Within PBEsol ΔSCF on r2SCAN+rVV10 geometries, a C atom (bonded to 3 H and C; one of 3 alike) of intact adsorbed AlEt3 on pristine MgO(100) (surface coverage 0.71 nm⁻²) (remark: not checked against measurements) is found to have a core-level C 1s binding-energy shift (relative to C bonded to 3 H and C in gaseous AlEt3) of -1.40 eV.
Within PBEsol ΔSCF on r2SCAN+rVV10 geometries, a C atom (in C5H2F6O2; bonded to 3 F and C; C-F 1.34 Å, C-C 1.52 Å) of reacted hexafluoroacetylacetone (enol) (inserted into a surface Si-Si bond) on Si(100)-(2×1) with the dangling bond of every dimer atom saturated by one F (surface coverage 0.85 nm⁻²) (remark: not checked against measurements; other products may be lower) is found to have a core-level C 1s binding-energy shift (relative to C bonded to 3 F and C in gaseous Hhfac, 1.32, 1.34, 1.35 and 1.54 Å from its heavy neighbours) of -1.00 eV.
Within PBEsol ΔSCF on r2SCAN+rVV10 geometries, a C atom (in C5H14NOSn; bonded to 3 H and C; one of 2 alike) of the adsorbed product of the step O-Sn(iPr)(NMe2)2* + H2O → O-Sn(iPr)(NMe2)(OH)* + HNMe2 (earlier: Sn(iPr)(NMe2)3 binds at O-H and loses NMe2 as HNMe2) on amorphous InGaZnO4 surface at a coverage of 6.9 OH per nm² (surface coverage 0.86 nm⁻²) (remark: not checked against measurements; one small patch, and a learned potential made the glass; the surface is metastable, as it has a lower form; the product may have lower forms) is found to have a core-level C 1s binding-energy shift (relative to C bonded to 3 H and C in gaseous Sn(iPr)(NMe2)3) of -0.54 eV.
Within r2SCAN ΔSCF on r2SCAN+rVV10 geometries, a C atom (bonded to 3 H and N; C-N 1.50 Å) of intact adsorbed Hf(NEtMe)4 on amorphous SiO2 after drying, with 1.4 free OH/nm² and exposed, strained Si centers (surface coverage 0.69 nm⁻²) (remark: not checked against measurements; one small patch, and a learned potential made the glass; the surface is metastable, as it has a lower form; at best metastable, as a reacted form is lower) is found to have a core-level C 1s binding-energy shift (relative to C bonded to 3 H and N in gaseous Hf(NEtMe)4, a mean over 4 such atoms) of 0.83 eV, an initial-state part of the C 1s shift (relative to C bonded to 3 H and N in gaseous Hf(NEtMe)4, a mean over 4 such atoms) of 1.54 eV and a final-state (screening) part of the C 1s shift (relative to C bonded to 3 H and N in gaseous Hf(NEtMe)4, a mean over 4 such atoms) of -0.71 eV.